tantalum silicide TaSi2 (P6222, No. 180), Mg diffusing interstitially
functional: RPBE on r2SCAN geometries
remark: not checked against measurements
migration energy along [001]: 0.99 eV
migration energy for three-dimensional diffusion: 1.11 eV
E_sol of Mg at the highest saddle point (μ_Mg = E_bulk): 6.10 eV

3C-SiC (F-43m, No. 216), Zn replacing C (Zn(C)), charge +1, 3 unpaired electrons, no free-carrier scattering, 1e20 defects/cm³
functional: r2SCAN + T-matrix and Boltzmann transport
remark: this method missed its lab check on dopants that give free carriers; leaves out scattering by the defect's spin or reorientation
mode-averaged phonon scattering rate at 2 THz due solely to defect-induced mass disorder: 0.27 ns⁻¹
mode-averaged phonon scattering rate at 3 THz due solely to defect-induced mass disorder: 1.7 ns⁻¹
mode-averaged phonon scattering rate at 4 THz due solely to defect-induced mass disorder: 7.8 ns⁻¹
mode-averaged phonon scattering rate at 6 THz due solely to defect-induced mass disorder: 120 ns⁻¹
mode-averaged phonon scattering rate at 8 THz due solely to defect-induced mass disorder: 120 ns⁻¹
mode-averaged phonon scattering rate at 12 THz due solely to defect-induced mass disorder: 54 ns⁻¹

LaI (P63/mmc), r2SCAN structure
functional: PBEsol + Boltzmann transport with a constant mean free path
remark: the same calculation in r2SCAN missed its lab check; the structure isn't fully relaxed; without dispersion, so weakly bound layers or chains may lie too far apart; so anisotropic that a polycrystal's value can lie far from the mean
initial slope dρ_H/dB of the ordinary Hall resistivity for B ∥ a at 295 K (negative if electron-like): -2.60 ×10⁻¹⁰ m³/C
295 K low-field ordinary Hall coefficient (B along c, electrons negative, holes positive): -8.85 ×10⁻¹⁰ m³/C
ordinary RH at 295 K (low-field limit, directional average, negative if electron-like): -4.68 ×10⁻¹⁰ m³/C

wurtzite ZnO (P63mc), N on O's site next to a vacancy of Zn, charge -2, spin 1/2, about Cs symmetry, nucleus: O with 4 Zn at 1.95 to 2.03 Å, 3.06 Å from the atom with the most spin, mean of 2 alike
functional: r2SCAN on HSE06 geometries
¹⁷O quadrupole coupling constant: 0.56 MHz
spin-up minus spin-down electron count in the atom's Voronoi cell: 0.021 electrons

a shorted capacitor of wurtzite Al0.67Sc0.33N (0001) between C-ended TiC(111) electrodes, 8 cation planes thick, ordered alloy with zigzag chains of the rarer cation, rock-salt TiC strained to fit the film, single domain
functional: PBEsol on r2SCAN+rVV10 geometries
remark: the same calculation in r2SCAN+rVV10 missed its lab check; the electrode is strained by up to 7.1%; an electrode reconstructed; an interface reacted; a band edge is near the Fermi level in r2SCAN+rVV10, so carriers may spill into the film; includes any change in the interface's bonding
ΔΦB for electrons (P away from electrode − P toward electrode): 1.36 eV

amorphous In-Zn-O with In:Zn = 1:3, Zn atom (bonded to 4 O; to 5 O without the defect; 2.39 Å from the defect) at an O vacancy holding one H (charge -1; as H on metal; the missing O was bonded to 2 In and 2 Zn; nearest metals Zn at 1.8 Å, In at 2.0 Å, In at 2.3 Å, Zn at 2.4 Å and Zn at 3.3 Å)
functional: HSE06 on r2SCAN geometries
remark: such values missed their lab check; a learned potential made the glass; it may ionize in a larger cell; metals trap two of the electrons, and in HSE06 such forms are almost never as stable as charge +1
nuclear quadrupole coupling constant C_Q of ⁶⁷Zn: -26.4 MHz

gaseous SnH(NH2)3, name: triamidohydridotin
functional: ωB97M-V//ωB97X-D3(BJ)
remark: the ion is at best metastable
contribution of tin 5p atomic orbitals to the molecular orbital holding the excess electron in the relaxed anion: 34 %
contribution of nitrogen 2p atomic orbitals to the molecular orbital holding the excess electron in the relaxed anion: 21 %
contribution of tin 5s atomic orbitals to the molecular orbital holding the excess electron in the relaxed anion: 19 %
contribution of hydrogen 1s atomic orbitals to the molecular orbital holding the excess electron in the relaxed anion: 18 %
excess-electron MO fraction outside the free atoms' occupied AO shells (optimized anion): 6 %
r.m.s. radius of the attached electron's orbital in the geometry-optimised anion: 2.2 Å

sinoite (Si2ON2), P replacing Si (P(Si)), with the pure elements as reservoirs
functional: r2SCAN with HSE06 band edges
remark: not checked against measurements
defect formation energy at mid-gap: 3.04 eV
equilibrium charge state for a mid-gap Fermi level: 1 e